Calculations on the band of the C-H stretch of CH2 bonded to C and N (the lower in wavenumber of 2 such; 3 modes per cell) at the reacting site after the step N-H* + Hf(NEtMe)4 → N-Hf(NEtMe)3* + HNEtMe on NH2/H-terminated Si(100)-(2×1) (one of each per dimer, all NH2 on the same side of the dimer row) (in-plane cell area of 1.2 nm²) with r2SCAN+rVV10 (remark: the product may have lower forms) yield a harmonic wavenumber of the band's lowest mode of 2890 cm-1, a harmonic wavenumber of the band's highest mode of 2906 cm-1, a harmonic wavenumber (as seen by a field normal to the surface) of 2901 cm-1 and a harmonic wavenumber (as seen by a field parallel to the surface) of 2891 cm-1.
With r2SCAN+rVV10, we obtain for the band of the rock of CH3 bonded to Al (the lower in wavenumber of 2 such; 2 modes per cell) at the reacting site after the step O-H* + AlMe3 → O-AlMe2* + CH4 on amorphous InGaZnO4 with 6.9 OH per nm² (1.2 nm² cell) (remark: such values missed their lab check in r2SCAN+rVV10; one small patch, and a learned potential made the glass; the product may have lower forms) a harmonic wavenumber of the band's lowest mode of 581 cm-1, a harmonic wavenumber of the band's highest mode of 609 cm-1, a harmonic wavenumber (as seen by a field normal to the surface) of 609 cm-1 and a harmonic wavenumber (as seen by a field parallel to the surface) of 599 cm-1.
Calculations on the band of the C-C stretch of CH3 bonded to C (mixed with the rock of CH3 bonded to C; skeletal bend at C bonded to three C and N; the highest in wavenumber of 3 such; 4 modes per cell) at the reacting site after the step O-H* + Mo(NtBu)2(NMe2)2 → O-Mo(NtBu)2(NMe2)* + HNMe2 on OH-terminated α-cristobalite SiO2(101) with 4.9 single Si-OH groups per nm² (in-plane cell area of 1.6 nm²) with r2SCAN+rVV10 (remark: such values missed their lab check in r2SCAN+rVV10; the product may have lower forms) yield a harmonic wavenumber of the band's lowest mode of 1228 cm-1 and a harmonic wavenumber of the band's highest mode of 1241 cm-1.
With r2SCAN+rVV10, we obtain for the band of the bend of CH bonded to two C and Ru (mixed with the bend of CH bonded to two C; skeletal bend at CH bonded to two C and Ru; the 5th highest in wavenumber of 6 such; 2 modes per cell) at the reacting site before the step C5H5* + H* → CpH (earlier: CpH dissociates at a bond to H) on clean Ru(0001) (in-plane cell area of 1.0 nm²) (remark: such values missed their lab check in r2SCAN+rVV10) a harmonic wavenumber of the band's lowest mode of 773 cm-1 and a harmonic wavenumber of the band's highest mode of 783 cm-1.
Calculations on the band of the wag of CH2 bonded to two C (2 modes per cell) at the reacting site after the step Ru(EtCp)2 → C14H17Ru* + H* (Ru(EtCp)2 dissociates at a C-H bond of an ethyl's CH3) on bare Ir(111) (1.0 nm² cell) with r2SCAN+rVV10 (remark: such values missed their lab check in r2SCAN+rVV10; the product may have lower forms) yield a harmonic wavenumber of the band's lowest mode of 1306 cm-1 and a harmonic wavenumber of the band's highest mode of 1328 cm-1.
Calculations on the band of the antisymmetric Mo-C stretch of C bonded to Mo and O (the lower in wavenumber of 2 such; 2 modes per cell) at the reacting site after the step Mo(CO)6 → Mo(CO)5* + CO on hydroxylated m-HfO2(-111) with 2.3 terminal and 2.3 bridging OH groups per nm² (in-plane cell area of 1.3 nm²) with r2SCAN+rVV10 (remark: such values missed their lab check in r2SCAN+rVV10; the product may have lower forms) yield a harmonic wavenumber of the band's lowest mode of 360 cm-1 and a harmonic wavenumber of the band's highest mode of 366 cm-1.
With r2SCAN+rVV10, we obtain for the band of the bend of OH bonded to two Al and Hf (mixed with the bend of OH bonded to two Al; the lower in wavenumber of 2 such; 2 modes per cell) at the reacting site before the step O-H* + (O)2HfCl2* → (O)3HfCl* + HCl (earlier: HfCl4 binds at O-H and loses Cl as HCl, then the grafted group loses Cl as HCl to another O-H) on hydroxylated α-Al2O3(0001) (15.3 bridging OH/nm²) (in-plane cell area of 1.4 nm²) (remark: such values missed their lab check in r2SCAN+rVV10) a harmonic wavenumber of the band's lowest mode of 747 cm-1 and a harmonic wavenumber of the band's highest mode of 752 cm-1.
With r2SCAN+rVV10, we obtain for the band of the Si-N stretch of NH bonded to Hf and Si (mixed with the motion of the slab's own bonds; twist of NH2 bonded to Hf and Si; 2 modes per cell) at the reacting site before the step N-Hf(NH2)(NMe2)2* + NH3 → N-Hf(NH2)2(NMe2)* + HNMe2 (earlier: Hf(NMe2)4 binds at N-H and loses NMe2 as HNMe2, then NH3 replaces the grafted group's NMe2 with NH2, releasing HNMe2) on (0001) face of beta-Si3N4 carrying 6.0 NH2 sites and 6.0 NH sites per nm² (in-plane cell area of 1.5 nm²) (remark: such values missed their lab check in r2SCAN+rVV10) a harmonic wavenumber of the band's lowest mode of 886 cm-1 and a harmonic wavenumber of the band's highest mode of 912 cm-1.